{"compound": "single Sr atom on freestanding pristine monolayer InSe", "method": "HSE06+rVV10 on r2SCAN+rVV10 geometries", "remark": "the same calculation in r2SCAN+rVV10 missed its lab check; may not be converged", "relative energy of the permeation transition state (reference: isolated atom) [eV]": -0.51}
{"compound": "aqueous reaction H3PO4 + Y(OH)2(OYF(OH)(H2O))(H2O) → YF(OH)(OP(O)(OH)2)(H2O) + Y(OH)3(H2O)", "system": "undissociated molecules at 1 mol/L in pure water, no explicit solvent", "method": "ωB97M-V/C-PCM//B3LYP-D4", "remark": "checked against only a few measurements", "ΔG_rxn at 25 °C [kJ mol⁻¹]": 18.2}
{"compound": "β-ZrF4(100) with one added ZrF4 unit", "system": "ligand transfer F* + Hhfac → hfac* + HF, which hands hfac to the added Zr atom (originally bonded to 6 F), 1.54 nm² cell", "method": "rev-vdW-DF2//r2SCAN+rVV10", "remark": "r2SCAN+rVV10 missed its lab check on barriers; a lower path may exist; includes a rearrangement after desorption; the saddle may be that of another motion", "overall barrier including desorption (largest rise from any state to a later one) [eV]": 1.04}
{"compound": "B diffusion into the Pt(111) surface", "system": "2.1 B atoms/nm², from its most stable site on the surface to that up to 2.15 Å deep", "method": "RPBE on rescaled rev-vdW-DF2 geometries", "remark": "not checked against measurements", "overall energy barrier without zero-point correction [eV]": 0.00}
{"compound": "vacuum-separated Hf0.5Zr0.5O2 (111) slab containing 3 cation planes and constructed from the non-centrosymmetric orthorhombic structure (space group Pca2_1)", "system": "polar axis c, Hf and Zr in alternate planes, with 4 H2O taken up on each face per 45 Å² cell", "method": "r2SCAN+rVV10", "remark": "this method missed its lab check; includes the effect of the field from its faces' net charge", "integral adsorption energy per H2O, starting from the uncovered film (negative for exothermic uptake) [eV]": -1.300}
{"compound": "clean Si(001)-2×1 with one P atom just underneath the site", "system": "reaction SiH2Cl2(g) → SiHCl2* + H* (dissociative adsorption) at the two atoms of one dimer (bare Si and bare Si), 2.36 nm² cell", "method": "transition-state theory on r2SCAN+rVV10", "remark": "this method missed its lab check on barriers", "log10 of the rate constant in s⁻¹ from the adsorbed state at 800 °C": 11.0, "log10 of the rate constant in s⁻¹ from the adsorbed state at 1000 °C": 11.1}
{"compound": "Be12Mo", "space_group": "I4/mmm, no. 139", "system": "r2SCAN structure", "method": "LAK + Boltzmann transport with a constant mean free path", "remark": "the same calculation in r2SCAN missed its lab check; the mean Hall coefficient's sign depends on the scattering that is assumed", "weak-field ordinary Hall coefficient at 295 K with the magnetic field along the a axis [×10⁻¹⁰ m³/C]": -0.961, "RH (ordinary, B → 0, B ∥ c, T = 295 K, negative if electron-like) [×10⁻¹⁰ m³/C]": -1.32, "direction-averaged ordinary low-field Hall coefficient RH at 295 K (negative for electrons) [×10⁻¹⁰ m³/C]": -1.08}
{"compound": "NH2- and NH-covered beta-phase Si3N4(0001) (6.0 and 6.0 per nm², respectively)", "system": "C atom (in C3H9Si; bonded to 3 H and Si; one of 3 alike) of the adsorbed product of the step N-H* + SiMe3Cl → N-SiMe3* + HCl, coverage 0.67 per nm²", "method": "r2SCAN on r2SCAN+rVV10 geometries", "remark": "the product may have lower forms", "net Bader charge of the carbon atom in the ground state [e]": -0.73, "final-state Bader charge of C, including the core-hole charge [e]": -1.39, "extra electrons in the adsorbate's Bader volumes with the core hole relative to the ground state (overestimate of charge transfer)": 0.10, "CLS_max − CLS_min for C 1s over like atoms (initial state) [eV]": 0.20}